formula, space group, case, functional, remark, result, lab value
LiCu3, I4/mmm, -, r2SCAN, -, calculated density 7.07 g/cm^3; energy relative to competing phases 24 meV per atom; D(E_F) 0.29 per eV per atom, -
Pt7Ga, Fm-3m, -, r2SCAN, -, ΔE_f -0.23 eV atom⁻¹, -
(311) LuScRu2 surface, Fm-3m, -, r2SCAN, -, surface energy 1.85 J/m2, -
CaAl12, I4/mmm, -, r2SCAN, -, minimum site-exchange energy of two unlike atoms 2.17 eV, -
Sb4S3, R-3m, -, r2SCAN+rVV10, -, computed band gap E_g 0.00 eV, -
Bi3GaO6, Cmc2_1, -, r2SCAN+rVV10, -, calculated density 8.65 g/cm^3; cohesive energy E_c 4.26 eV atom⁻¹, -
Ca2Bi2O5, P21/m, -, HSE06, -, computed band gap E_g 3.20 eV, -
Sr8Pd23PtO32, I-4m2, (100) surface, r2SCAN, -, electron work function 3.34 eV, -
scheelite-type BaWO4, I41/a, (001) surface, "DD-RSH-CAM, as a correction to r2SCAN+rVV10", -, ionisation energy (DD-RSH-CAM) 9.34 eV; EA (DD-RSH-CAM) 1.03 eV, -
Cu2GeTe3, Imm2, (010) surface, r2SCAN+rVV10, -, surface energy 0.47 J/m2, -
FeB12S11O54, P1, -, r2SCAN+rVV10, the magnetic order is undecided, maximum atomic magnetic moment μ_max 1.21 Bohr magnetons; magnetization 0.03 T; energy change from FM to the most stable non-FM ordering 0.0 meV per magnetic atom, -
ThZr2Fe9, R-3m, (02-21) surface, r2SCAN, -, surface energy 2.16 J/m2, -
(0001) Mg2GaCr3S8 surface, R-3m, -, r2SCAN, -, "E_ad (intact H2, r2SCAN) -0.15 eV", -
MnB2O4, Pbcn, -, r2SCAN+U, -, calculated density 3.27 g/cm^3; energy relative to competing phases 50 meV per atom, -
Ba3Al2Sn2, Immm, -, PBEsol, -, calculated density 4.83 g/cm^3; energy relative to competing phases 14 meV per atom; D(E_F) 0.40 per eV per atom, -
(110) A15 Ti3Au surface, -, -, r2SCAN, -, surface energy 2.31 J/m2, -
MgZn3O4, Pm-3m, -, r2SCAN, -, ΔE_f -1.90 eV atom⁻¹, -
Ti3CrAl2, Cmmm, -, r2SCAN, -, calculated density 4.54 g/cm^3; energy relative to competing phases 45 meV per atom; cohesive energy E_c 4.41 eV atom⁻¹; D(E_F) 0.28 per eV per atom, -
Zr2Si3, Fmmm, -, r2SCAN, -, calculated density 5.16 g/cm^3; energy relative to competing phases 43 meV per atom; cohesive energy E_c 5.82 eV atom⁻¹; D(E_F) 0.15 per eV per atom, -
HgSnF6, R-3, -, r2SCAN+rVV10, -, ΔE_f -2.33 eV atom⁻¹, -
(021) Th2Al3Si4 surface, Cmce, -, r2SCAN, -, surface energy 0.99 J/m2, -
(11-1) GaMoO4 surface, C2/m, -, r2SCAN+U+rVV10, -, surface energy 1.48 J/m2, -
(10-4) Tl2MnCl4 surface, P2_1/m, -, r2SCAN+rVV10, -, surface energy 0.24 J/m2, -
ZrO2, Pbcn, -, r2SCAN, -, G 63 GPa; E 164 GPa, "ZrO2 (monoclinic, P21/c): shear modulus = 96.3 GPa (polycrystal, 298 K); ZrO2 (phase not stated): Young's modulus = 210 GPa (ceramic, sintered)"